Calculated properties

Mg₂In₂SeS₄ (P3̄m1) | r2SCAN+rVV10 | vdW-corrected r2SCAN phonon thermal conductivity κph in the direction of best heat conduction at 300 K: 9.0 W/m-K
SiSb (C2/m) | r2SCAN+D4 | vdW-corrected r2SCAN phonon thermal conductivity κph in the direction of best heat conduction at 300 K: 25.0 W/m-K
Mg2Al2Po5 (P-3m1) | r2SCAN+rVV10 | vdW-corrected r2SCAN phonon thermal conductivity κph in the direction of best heat conduction at 300 K: 2.4 W/m-K
AlGeTe (R3̄m) | r2SCAN+D4 | vdW-corrected r2SCAN phonon thermal conductivity κph in the direction of best heat conduction at 300 K: 29.1 W/m-K
ordered Hf₀.₅Zr₀.₅S₃ (Pm) | r2SCAN+D4 | vdW-corrected r2SCAN phonon thermal conductivity κph in the direction of best heat conduction at 300 K: 21.9 W/m-K
HfZrSeS₅ (Pm) | r2SCAN+rVV10 | vdW-corrected r2SCAN phonon thermal conductivity κph in the direction of best heat conduction at 300 K: 16.7 W/m-K
InSbS₄ (P2/m) | r2SCAN+rVV10 | vdW-corrected r2SCAN phonon thermal conductivity κph in the direction of best heat conduction at 300 K: 11.5 W/m-K
GeSiTe₃ (R3), temperature: 300 | r2SCAN+rVV10 | vdW-corrected r2SCAN phonon thermal conductivity κph in the direction of best heat conduction at 300 K: 1.0 W/m-K | isotopically pure average lattice thermal conductivity at 300 K (r2SCAN, BTE): 0.82 W/m-K | four-phonon (4ph) share of scattering among the phonons responsible for heat transport at 300 K from the Peierls–Boltzmann equation in r2SCAN: 18.0 % | phonon mean free path at which the normalized cumulative κL reaches 0.5 (BTE with r2SCAN, T = 300 K): 15.2 nm | phononic thermal conductivity κph parallel to the crystallographic a axis at 300 K from the BTE at the r2SCAN level: 0.99 W/m-K | κph(300 K) parallel to b from the Peierls–Boltzmann equation at the r²SCAN level: 0.99 W/m-K
β-InSe (P63/mmc) | r2SCAN+rVV10 | vdW-corrected r2SCAN phonon thermal conductivity κph in the direction of best heat conduction at 300 K: 10.5 W/m-K
AlGeSe₃ (P3̄1m) | r2SCAN+D4 | vdW-corrected r2SCAN phonon thermal conductivity κph in the direction of best heat conduction at 300 K: 8.9 W/m-K
Te₂SO₇ (Pmn2₁) | r2SCAN+rVV10 | vdW-corrected r2SCAN phonon thermal conductivity κph in the direction of best heat conduction at 300 K: 2.1 W/m-K
1T-zirconium(IV) sulfide | r2SCAN+D4 | vdW-corrected r2SCAN phonon thermal conductivity κph in the direction of best heat conduction at 300 K: 16.8 W/m-K
RbCaSb (P4/nmm) | r2SCAN | vdW-corrected r2SCAN phonon thermal conductivity κph in the direction of best heat conduction at 300 K: 1.69 W/m-K
tetragonal BiOCl (P4/nmm) | r2SCAN+rVV10 | vdW-corrected r2SCAN phonon thermal conductivity κph in the direction of best heat conduction at 300 K: 5.3 W/m-K
2H-WSe2 (P63/mmc) | r2SCAN+D4 | vdW-corrected r2SCAN phonon thermal conductivity κph in the direction of best heat conduction at 300 K: 57.1 W/m-K
Ge₂Te₃ (P1), temperature: 300 | r2SCAN+D4 | vdW-corrected r2SCAN phonon thermal conductivity κph in the direction of best heat conduction at 300 K: 0.60 W/m-K | isotopically pure average lattice thermal conductivity at 300 K (r2SCAN, BTE): 0.44 W/m-K | four-phonon (4ph) share of scattering among the phonons responsible for heat transport at 300 K from the Peierls–Boltzmann equation in r2SCAN: 22.0 % | phonon mean free path at which the normalized cumulative κL reaches 0.5 (BTE with r2SCAN, T = 300 K): 16.2 nm | phononic thermal conductivity κph parallel to the crystallographic a axis at 300 K from the BTE at the r2SCAN level: 0.58 W/m-K | κph(300 K) parallel to b from the Peierls–Boltzmann equation at the r²SCAN level: 0.49 W/m-K
alpha-SnS (Pnma) | r2SCAN+rVV10 | vdW-corrected r2SCAN phonon thermal conductivity κph in the direction of best heat conduction at 300 K: 4.2 W/m-K
RbNaO (P4/nmm) | r2SCAN | vdW-corrected r2SCAN phonon thermal conductivity κph in the direction of best heat conduction at 300 K: 2.39 W/m-K
NdPtI (P3̄m1), temperature: 300 | r2SCAN+rVV10 | vdW-corrected r2SCAN phonon thermal conductivity κph in the direction of best heat conduction at 300 K: 1.7 W/m-K | isotopically pure average lattice thermal conductivity at 300 K (r2SCAN, BTE): 1.30 W/m-K | four-phonon (4ph) share of scattering among the phonons responsible for heat transport at 300 K from the Peierls–Boltzmann equation in r2SCAN: 9.0 % | phonon mean free path at which the normalized cumulative κL reaches 0.5 (BTE with r2SCAN, T = 300 K): 12.0 nm | phononic thermal conductivity κph parallel to the crystallographic a axis at 300 K from the BTE at the r2SCAN level: 1.70 W/m-K | κph(300 K) parallel to b from the Peierls–Boltzmann equation at the r²SCAN level: 1.70 W/m-K
SiAsS (P1̄) | r2SCAN+D4 | vdW-corrected r2SCAN phonon thermal conductivity κph in the direction of best heat conduction at 300 K: 19.5 W/m-K
1T-HfS2 (P-3m1) | r2SCAN+D4 | vdW-corrected r2SCAN phonon thermal conductivity κph in the direction of best heat conduction at 300 K: 18.6 W/m-K